{"compound": "ScAlSi2O7", "space_group": "C2", "method": "LDA", "m_h* (harmonic average over directions) [m₀]": 2.557}
{"compound": "Li4TaBiNb2O12", "space_group": "R3", "system": "+3% uniaxial strain along [0001], other dimensions held", "method": "PBEsol", "m_h* (harmonic average over directions) [m₀]": 2.108, "energy relative to the unstrained structure [meV per atom]": 7.061, "applied uniaxial stress (σ > 0 for tension) [GPa]": 6.897}